Computed values

Within rev-vdW-DF2, Al(acac)(CH3)2/Mo(111) (acac: acetylacetonate) is found to have a Al-O bond length within the adsorbate of 1.83 Å.